Computed values

Compound	Symmetry	Functional	Result
rubidium zinc platinum oxide Rb₂ZnPt₂O₆	C2/m	DFT-r2SCAN	mean Bader basin volume (Rb) 22.6 Å³; mean Bader basin volume (Zn) 9.4 Å³; mean Bader basin volume (Pt) 13.4 Å³; mean Bader basin volume (O) 12.8 Å³
HfPSe	P4/nmm	r2SCAN+rVV10	mean Bader basin volume (Hf) 13.1 Å³; mean Bader basin volume (P) 16.4 Å³; mean Bader basin volume (Se) 28.4 Å³
intermetallic Mg₆In₅Al	Immm	DFT-r2SCAN	mean Bader basin volume (Mg) 7.9 Å³; mean Bader basin volume (In) 37.0 Å³; mean Bader basin volume (Al) 31.8 Å³
Ca2Au3In4	Pnma	DFT-r2SCAN	mean Bader basin volume (Ca) 14.8 Å³; mean Bader basin volume (Au) 30.2 Å³; mean Bader basin volume (In) 22.7 Å³
LiTlP₂O₇	P2₁	DFT-r2SCAN	mean Bader basin volume (Li) 3.4 Å³; mean Bader basin volume (Tl) 15.3 Å³; mean Bader basin volume (P) 2.8 Å³; mean Bader basin volume (O) 16.5 Å³
WMo₂Te₄S₂	P3m1	r2SCAN+rVV10	mean Bader basin volume (W) 14.1 Å³; mean Bader basin volume (Mo) 15.5 Å³; mean Bader basin volume (Te) 29.4 Å³; mean Bader basin volume (S) 24.6 Å³
intermetallic Ba₂Ga₃Al	Cm	DFT-r2SCAN	mean Bader basin volume (Ba) 27.4 Å³; mean Bader basin volume (Ga) 26.6 Å³; mean Bader basin volume (Al) 21.6 Å³
ilmenite AgBiO₃	-	DFT-r2SCAN	mean Bader basin volume (Ag) 18.4 Å³; mean Bader basin volume (Bi) 13.6 Å³; mean Bader basin volume (O) 13.9 Å³
AgPbF6	P-1	DFT-r2SCAN	mean Bader basin volume (Ag) 15.2 Å³; mean Bader basin volume (Pb) 13.2 Å³; mean Bader basin volume (F) 15.6 Å³
NaTl3MnCl6	R-3c	r2SCAN+U+rVV10	mean Bader basin volume (Na) 9.5 Å³; mean Bader basin volume (Tl) 30.4 Å³; mean Bader basin volume (Mn) 11.2 Å³; mean Bader basin volume (Cl) 30.2 Å³
Sr₅V₃O₁₂Cl	P6₃/m	DFT-r2SCAN	mean Bader basin volume (Sr) 17.1 Å³; mean Bader basin volume (V) 7.5 Å³; mean Bader basin volume (O) 16.1 Å³; mean Bader basin volume (Cl) 29.0 Å³
intermetallic CuGaAl	F4̄3m	DFT-r2SCAN	mean Bader basin volume (Cu) 20.4 Å³; mean Bader basin volume (Ga) 17.5 Å³; mean Bader basin volume (Al) 8.8 Å³
intermetallic Y₃Au₄Al₇	C2/m	DFT-r2SCAN	mean Bader basin volume (Y) 15.6 Å³; mean Bader basin volume (Au) 33.9 Å³; mean Bader basin volume (Al) 12.0 Å³
La₃RhIrPtSn₃	P6̄	DFT-r2SCAN	mean Bader basin volume (La) 21.2 Å³; mean Bader basin volume (Rh) 21.6 Å³; mean Bader basin volume (Ir) 27.0 Å³; mean Bader basin volume (Pt) 27.5 Å³; mean Bader basin volume (Sn) 23.5 Å³
barium titanium oxide Ba₂Ti₂O₅	P4/mmm	r2SCAN+U	mean Bader basin volume (Ba) 22.1 Å³; mean Bader basin volume (Ti) 10.5 Å³; mean Bader basin volume (O) 12.9 Å³
CoWO3F2	Cmcm	r2SCAN+U	mean Bader basin volume (Co) 9.8 Å³; mean Bader basin volume (W) 9.0 Å³; mean Bader basin volume (O) 14.9 Å³; mean Bader basin volume (F) 12.7 Å³